{"formula": "low-cristobalite SiO₂(101) carrying 4.9 single (Q³) SiOH groups per 100 Å²", "case": "reaction O-H* + B(OMe)3 → O-B(OMe)2* + MeOH (first ligand exchange), A_cell = 1.63 nm²", "xc": "r2SCAN+rVV10", "vacuum-referenced highest occupied level of the unreacted slab [eV]": -8.31, "lowest unoccupied eigenvalue of the slab prior to the step (E_vac = 0) [eV]": -1.59, "surface-normal dipole of the simulation cell at the TS minus that of the surface before reaction (positive outwards) [e Å]": 0.29}
{"formula": "Hf-O bond cleavage of the Hf silicate cluster model HfF₃-OSi(OH)₃ by acid hydrolysis with H₃O⁺ in water", "case": "with 3 extra water molecules treated explicitly, 1 mol L⁻¹ etchant, via hydrolysis", "xc": "ωB97M-V/C-PCM//B3LYP-D4", "remark": "this method missed its lab check; the change with temperature is unreliable; B3LYP-D4 and ωB97M-V disagree, so the saddle may be misplaced; the metal has fewer neighbors than in many solids, so may react far more easily than its film; the metal may hold too few waters; ωB97M-V's barriers on metals are below measured ones; forms with a further bridge, which can be much lower, were left out", "common logarithm of the transition-state theory (TST) rate per bond per second in 1 molar etchant at 80 °C": 12.9, "common logarithm of the transition-state theory (TST) rate per bond per second in 1 molar etchant at 160 °C": 13.0}